[r²SCAN] orthorhombic PZO (Amm2), -0.8% uniaxial strain along [100]: hole mass (harmonic mean over directions) = 0.612 m_e
[GGA-PBE] Ta (Im-3m), +1% biaxial strain in the (001) plane: density of states within about 0.2 eV of the Fermi level = 1.320 states/eV per atom, mean Fermi velocity = 6.031 10⁵ m/s
[GGA-PBE] germanium monosulfide, 2D sheet, on the lattice of GeSe (remark: without LO-TO splitting): highest zone-center phonon frequency = 343 cm-1
[GGA-PBE] trigonal YScInN3 (P3m1), +1.2% shear strain between [11-20] and [0001] (remark: doubtful): hole mass (harmonic mean over directions) = 0.536 m_e
[GGA-PBE] tetragonal ScGa2AlN4 (P-42m), at 16 GPa: calculated smallest direct gap = 3.462 eV
[GGA-PBEsol] orthorhombic Be3ZnO4 (Amm2), +1.2% shear strain between [001] and [010]: hole mass (harmonic mean over directions) = 1.323 m_e, energy relative to the unstrained cell = 0.197 meV/atom, shear stress = 0.609 GPa
[GGA-PBEsol] orthorhombic RhCo3 (Cmmm): net magnetic moment = 1.45 μB/atom
[GGA-PBE] rhombohedral Ti2CN (R-3m), +1.2% uniaxial strain along [1-100]: density of states within about 0.2 eV of the Fermi level = 0.341 states/eV per atom, mean Fermi velocity = 5.842 10⁵ m/s, energy relative to the unstrained cell = 1.914 meV/atom, uniaxial stress, positive in tension = 5.372 GPa
[r²SCANh] K2WO4 (C2/m), at 12 GPa: calculated smallest direct gap = 6.336 eV
[PET-OMAD-S (machine-learned potential)] zinc selenide: bulk modulus = 62 GPa; vs lab value: bulk modulus = 62.4 GPa (zincblende)
[GGA-PBE] magnesium oxide: calculated band gap = 4.50 eV; vs lab value: band gap = 7.8 eV (rock-salt, approximate)
[BLYP] tetragonal scandium niobate (P-4m2), at 10 GPa: volume = 10.6 Å³/atom
[r²SCAN+D3(BJ)-ATM] monoclinic MgHfSi2O7 (C2), -2.4% biaxial strain in the (010) plane: mean electron effective mass = 0.84 m_e
[r²SCAN] tetragonal NiW (P4/mmm): formation energy = 0.12 eV/atom
[GGA-PBEsol] rhombohedral LiBe2BO3F2 (R32) (remark: without LO-TO splitting): highest zone-center phonon frequency = 1297 cm-1
[LAK] trigonal PbSi3C3Sn (P3m1) (remark: doubtful: it includes the strain energy of another functional's geometry): formation energy = 0.29 eV/atom
[GGA-PBEsol] monoclinic SnGe3Si2N8 (Pm), +2.4% uniaxial strain along [100], other dimensions held: mean distance to the nearest neighbour = 1.811 Å, shortest distance from Si to its first shell of neighbours = 1.752 Å, longest distance from Si to its first shell of neighbours = 1.817 Å
[GGA-PBE] trigonal YSc2N3 (P-3m1), +1.6% uniaxial strain along [1-100], other dimensions held: lowest optical phonon at the zone centre (negative if imaginary) = 136.4 cm⁻¹
[MACE-MPA-0 (machine-learned potential)] orthorhombic gallium (Cmce), -1.6% uniaxial strain along [010]: energy relative to the unstrained cell = 0.738 meV/atom, uniaxial stress, positive in tension = -0.719 GPa
[r²SCAN] orthorhombic KYSn2O6 (Amm2), started as Cm: energy relative to the Amm2 structure = 0.00 meV/atom
[LDA] tetragonal Pb2AlTaO6 (P4/mmm) (remark: doubtful): mean electron effective mass = 0.40 m_e
[GGA-PBEsol] Na2Bi2S3Se (Imm2) (remark: doubtful: it includes the strain energy of another functional's geometry): formation energy = -0.73 eV/atom
[GGA-PBEsol] hexagonal In7Sb (P-6m2): density = 7.496 g/cm³, mean distance to the nearest neighbour = 3.274 Å, lattice constant a = 6.561 Å, lattice constant c = 5.499 Å, mean distance from the Sb site to its 12 nearest neighbours = 3.308 Å
[GGA-PBE] GaAl3P3As (Cm), +2% biaxial strain in the (001) plane: calculated smallest direct gap = 1.618 eV